Computed values

| crystal | symmetry | case | method | remark | result |
|---|---|---|---|---|---|
| 4H-SiC | - | pair made of B at the C position and vanadium at the Si position, 4H polytype, charge -1, spin 1/2, on the quasi-cubic site of C and the quasi-cubic site of Si, about Cs symmetry, nucleus: V with 3 C at 1.97 to 1.98 Å and 1 B at 2.00 Å, part of the defect and with the most spin | PBEsol on HSE06 geometries | transition-metal guests' couplings missed their lab check; a mean over unlike nuclei or directions; sensitive to the k-mesh; the orbital term is left out, and may be large | Fermi contact contribution to the ⁵¹V hyperfine coupling -48.2 MHz; ⁵¹V anisotropic hyperfine coupling constant b (A<sub>∥</sub> = A<sub>iso</sub> + 2b) -61.9 MHz |
| gas-phase dissociative ionization e⁻ + MgCpCl → MgCp + Cl⁺ + 2 e⁻ | - | - | B2GP-PLYP-D3(BJ)//ωB97X-D3(BJ) | not checked against measurements | thermochemical threshold at 0 K 17.73 eV |
| amorphous Ga-Zn-O with Ga:Zn = 5:1 | - | Ga atom (bonded to 4 O at 1.78 to 1.89 Å), quenched sample no. 7, free of defects | HSE06 on r2SCAN geometries | such values missed their lab check; a learned potential made the glass | ⁷¹Ga quadrupole coupling C_Q (eQV_zz/h) -15.1 MHz |
| NbAl<sub>3</sub> | I4/mmm, no. 139 | D022 structure, shear on the (010) plane in the [100] direction, remaining stresses relaxed to zero | GGA-PBEsol | the same calculation in r2SCAN missed its lab check | τ<sub>ideal</sub> (true shear stress, first peak) 25.0 GPa |
| Al<sub>2</sub>O<sub>3</sub> (amorphous, 7.2 surface OH per nm²) | - | Cl atom (bonded to Nb; one of 5 alike) of intact adsorbed NbCl5, coverage = 0.90/nm2 | HSE06 ΔSCF on r2SCAN+rVV10 geometries | not checked against measurements; one small patch, and a learned potential made the glass; the surface is metastable, as it has a lower form | core-level Cl 2p3/2 binding-energy shift relative to Cl bonded to Nb in gaseous NbCl<sub>5</sub>, a mean over 5 such atoms -1.74 eV |
| bare TiO<sub>2</sub>-terminated tetragonal SrTiO<sub>3</sub>(001) after adsorption of 9.9 HCl per nm² | - | removal of one surface atom as TiCl4(g), 1.21 nm² supercell | r2SCAN+rVV10 | not checked against measurements; a rebuilt layer, which a real surface needn't reach; an upper bound | lowest removal energy found among the sites, with any ligands supplied by the surface 3.82 eV |
| ZrC | Fm-3m | interstitial O, most stable site, O takes a site of C and pushes that atom out, O next to 6 Zr and 1 C, host C displaced off the lattice sites, O taken from O2 gas | RPBE on rescaled r2SCAN geometries | not checked against measurements | dissolution energy neglecting zero-point vibrations -0.72 eV; heat of solution with the ZPE correction calculated in r2SCAN -0.71 eV |
| Si vacancy near the interface of nitridated SiO<sub>2</sub> with the polar faces of 4H-SiC | - | 6.4 Å into the 4H-SiC from interface 2, the C face, (000-1), of 4H-SiC against nitrided SiO2, at a site bonded to 4 C | HSE | one site in one model | net magnetic moment (spin only) in charge state -1 3 μ_B; d<sub>min</sub>(C–C) across the vacancy, q = -1 3.31 Å; largest Hirshfeld-projected spin on any one atom, an C atom, charge state -1 0.49 μ_B |
| amorphous In-Zn-O with In:Zn = 1:2 | - | In atom (bonded to 6 O; 2.78 Å from the defect) at interstitial H (charge -1; as a hydroxyl; nearest metals Zn at 2.5 Å, Zn at 2.7 Å, In at 2.8 Å, Zn at 2.8 Å and In at 3.1 Å) | LAK on r2SCAN geometries | such values missed their lab check, which had only other elements; a learned potential made the glass; it may ionize in a larger cell; metals trap two of the electrons, and in HSE06 such forms are almost never as stable as charge +1; includes a lasting rearrangement of the glass | ¹¹⁵In quadrupole coupling C_Q (eQV_zz/h) -70 MHz |
| the reaction C2H2* → 2 CH* on Al-terminated Ni2Al3(10-11) | - | - | optB88-vdW//rev-vdW-DF2 | not checked against measurements | reaction energy with each species adsorbed separately -1.43 eV |
| amorphous InGaZnO4 | - | Zn atom (bonded to 5 O; 3.72 Å from the defect) at an O vacancy with one H 3.4 Å away (charge -1; as H on metal; the missing O was bonded to 3 In and 1 Ga; the metals nearest to the vacant site are Ga at 1.5 Å, Zn at 1.9 Å, Ga at 2.2 Å, Zn at 3.2 Å and Ga at 3.3 Å) | LAK on r2SCAN geometries | such values missed their lab check; a learned potential made the glass; metals trap two of the electrons, and in HSE06 such forms are almost never as stable as charge +1 | electric quadrupole interaction constant C_Q(⁶⁷Zn) -4.3 MHz |
| amorphous SiO<sub>2</sub> film on a monolayer of MoS<sub>2</sub> | - | added F atom (bonded to 1 H at 1.02 Å; 0.9 Å into the amorphous SiO2 from the interface) at an S vacancy with added 2 F (charge 0; 0.8 Å into the monolayer MoS2 from the interface) in a stack | HSE06 ΔSCF on HSE06+D3(BJ) geometries | atoms' shifts narrowly missed their lab check; one small model of the interface | F 1s binding energy referenced to the valence band maximum of monolayer MoS<sub>2</sub>, single-line calibrated 681.69 eV |
| amorphous In-Zn-O with In:Zn = 2:1 | - | O atom (bonded to 2 In and 1 Zn at 1.94 to 2.08 Å), quenched sample no. 6, free of defects | HSE06 on r2SCAN geometries | such values missed their lab check; a learned potential made the glass | nuclear quadrupole coupling constant C_Q of ¹⁷O 5.19 MHz |
| H<sub>2</sub>(ads) → 2 H(ads) on Si-terminated TaSi<sub>2</sub>(10-12), Cl precoverage 9.2 nm⁻² | - | supercell area of 1.53 nm² | RPBE//rev-vdW-DF2 | the surface itself rearranges; the layer rearranges into a lower form than its reference; the layer has a lower arrangement that the search missed; counts from the reactant's rearranged layer; the top may be too high, as its layer is in a higher form than the reactant's; may include a further rebuilding of the surface; the layer is metastable; getting through the layer probably has a higher barrier | activation energy (E<sub>a</sub>) relative to the adsorbed reactant state 0.68 eV |
| amorphous In-Ga-O with In:Ga = 2:1 | - | O atom (bonded to 4 In at 2.13 to 2.23 Å), quenched sample no. 8, free of defects | r²SCAN | such values missed their lab check; a learned potential made the glass | nuclear quadrupole coupling constant C_Q of ¹⁷O -1.55 MHz; quadrupole asymmetry parameter η 0.88 |
| amorphous oxide with a metal composition of In:Ga:Zn = 1:4:1 | - | Ga atom (with a share of the trapped electrons; neighbours O at 1.85, 1.91 and 2.02 Å; nearest metal In at 2.67 Å; 1.52 Å from the defect) at an O vacancy (charge 0; the missing O was bonded to 1 In, 1 Ga and 1 Zn; nearest metals Ga at 1.5 Å, In at 1.6 Å, Zn at 2.2 Å, Ga at 3.3 Å and Ga at 3.6 Å) | r2SCAN ΔSCF | not checked against measurements; a learned potential made the glass | Ga 2p BE shift vs. mean Ga BE of the defect-free film 0.08 eV |
| zinc-blende GaAs | F-43m | Ga on As's site next to N on As's site, charge -1, spin 1/2, about C1 symmetry, nucleus: Ga with 1 Ga at 2.45 Å and 3 As at 2.47 to 2.50 Å, 2.45 Å from the atom with the most spin | HSE | the isotropic part lacks core polarization | smallest-magnitude principal value of the ⁶⁹Ga hyperfine tensor 217 MHz; ⁶⁹Ga A-tensor eigenvalue of intermediate magnitude 222 MHz; largest-magnitude principal value of the ⁶⁹Ga hyperfine tensor 279 MHz |
| clean TiN(100) | - | Cl atom (bonded to Ti of the surface) of reacted SiH3Cl (split into SiH3 (on N and Ti) and Cl (on Ti)), coverage = 0.86/nm2 | RPBE ΔSCF on r2SCAN+rVV10 geometries | not checked against measurements; other products may be lower | Cl 2p3/2 binding energy shift relative to Cl bonded to Si in gas-phase SiH<sub>3</sub>Cl (work function of the adsorbate-free surface added) -4.88 eV |
| slab model of the orthorhombic Pca21 Hf<sub>0.5</sub>Zr<sub>0.5</sub>O<sub>2</sub> (010) surface (free-standing, 6 cation layers) | - | [001] polar axis, Hf and Zr on alternating atomic planes, H<sub>2</sub>O adsorbed on both surfaces at 3 per 27 Å² each | HSE06 on r2SCAN+rVV10 geometries | this method missed its lab check; some molecules are loosely bound and turn easily; sensitive to the arrangement of H; the k-mesh can miss a band edge | E<sub>vac</sub> − E<sub>VBM</sub>(bulk) on the side with the higher vacuum level 7.21 eV; ionization energy from the bulk VBM at the surface with the lower vacuum level 7.15 eV |
| ScAl<sub>7</sub>N<sub>8</sub> | Cm, no. 8 | Mn interstitial defect (Mn<sub>i</sub>), ordered alloy | HSE | a lower state may be missing; less sure for a partly filled d or f shell; the host's gap may be too narrow; this method missed its lab check | charge-state transition level (+4/+3) referenced to the VBM 0.42 eV; charge-state transition level (+4/+3) under the CBM 4.93 eV; charge-state transition level (+3/+2) referenced to the VBM 1.32 eV; charge-state transition level (+3/+2) under the CBM 4.02 eV; charge-state transition level (+2/+1) referenced to the VBM 3.06 eV; charge-state transition level (+2/+1) under the CBM 2.29 eV |
| α-cristobalite SiO<sub>2</sub>(101) with a single-silanol density of 4.9 nm⁻² | - | loss peak (mostly the symmetric C-H stretch of CH3 bonded to N) in the infrared difference spectrum (after less before, reacting groups only, field normal to the surface, 20 cm-1 line width) of the step O-Hf(C5H5)(NMe2)(OH)* + H2O → O-Hf(C5H5)(OH)2* + HNMe2 (earlier: HfCp(NMe2)3 binds at O-H and loses NMe2 as HNMe2, then H2O replaces the grafted group's NMe2 with OH, releasing HNMe2), 1.6 nm² surface cell | r2SCAN+rVV10 | such values missed their lab check in r2SCAN+rVV10; the product may have lower forms | wave number (harmonic) 2947 cm-1 |
| ZrO<sub>2</sub> glass | - | reaction Zr-O + HBr → Zr-Br + H-O of one molecule with one Zr-O bond, 3-bond average, typical sites | r2SCAN+rVV10 | this method missed its lab check on reaction energies; a learned potential made the glass; the search is unsure in glasses with a metal; many such bonds gave no path; at some sites the attacked bond doesn't fully break; at some sites it includes a lasting rearrangement of the glass | product-state energy with the free molecule plus empty glass as the zero of energy (negative = more stable) 1.83 eV |
| a-HfO<sub>2</sub>/a-InGaZn<sub>4</sub>O<sub>7</sub> stack | - | O atom (bonded to 3 Zn at 1.91 to 2.21 Å and 1 In at 2.17 Å; 3.7 Å from the defect's centre; 2.8 Å into the amorphous InGaZn4O7 from the interface) at an O vacancy with added 2 H (charge +2; 1.4 Å into the amorphous InGaZn4O7 from the interface) in a stack | HSE06 ΔSCF | atoms' shifts narrowly missed their lab check; one small model of the interface; includes a wider rearrangement of the stack; atoms move off their sites | defect-induced shift in the O 1s binding energy of the same atom 0.23 eV |
| Mg at the Rh(111)/TaN(0001) coincidence interface with Ta-terminated WC-type TaN | - | substitutional solute on the Rh sublattice at 3.3 Å from the interfacial plane, 1.00 nm² per solute, 16:13 supercell matching, rotation 13.9°, in-plane strain in TaN of 1.5% and 1.5% | r²SCAN | not checked against measurements; an idealized interface, with no sites tried inside the TaN | impurity segregation energy with respect to the substitutional position in bulk Rh (negative = attractive) -0.09 eV |